Computed values

monoclinic MgSnAs2O8 (No. 12) was studied in r2SCAN-L (remark: doubtful), where its direction-averaged hole mass mh (harmonic mean) equals 2.060 mₑ. Within GGA-PBEsol, monoclinic Cs2PbHfSe4 (No. 10) is found to have a CBM effective mass of 0.49 mₑ. Pb2V3O8 (C2/m) was studied in r²SCAN, where its average distance from the V site to its 6 nearest neighbors equals 1.948 Å. Within r²SCAN, rhombohedral ordered Cd0.75Zn0.25S0.5Te0.5 (No. 160) is found to have a bulk modulus B0 of 51 GPa. Within r²SCAN, tetragonal ordered CaSnSe0.5S1.5 (No. 139) is found to have an E_form of -1.41 eV atom⁻¹. monoclinic C12H12Te4 (No. 12) (under an applied pressure of 4.5 GPa) was studied in r2SCAN+D3(BJ), where its mean atomic volume equals 11.0 Å3/atom. GdScSn (I4/mmm) was studied in rMS-RPBEl, where its magnetic moment equals 2.65 μB/atom. triclinic ordered Si0.375Ge0.625O2 (No. 1) (under an applied pressure of 6 GPa) was studied in HSE, where its calculated Eg^dir equals 6.294 eV.